First-principles data

Crystal & Space group & Method & Share of the lattice thermal conductivity that is tunnelling between modes at 300 K by the Boltzmann equation in r2SCAN [%] & Ratio of the best direction's lattice thermal conductivity to the worst's at 300 K by the Boltzmann equation in r2SCAN & Lattice thermal conductivity in its worst direction at 300 K by the Boltzmann equation in r2SCAN [W/(m K)] & Mean width of the phonons, as a share of their frequency, at 300 K by the Boltzmann equation in r2SCAN [%] & Mean lattice thermal conductivity in r2SCAN with dispersion forces at 300 K [W/(m K)] \\
\hline
orthorhombic InS & Pnnm & Boltzmann equation in r²SCAN+rVV10 & 1.71 & 2.35 & 3.38 & 1.94 & 5.66 \\